[PBE] O5SbTa (C2/m): mean distance between the antimony site and the 6 closest atoms = 2.004 Å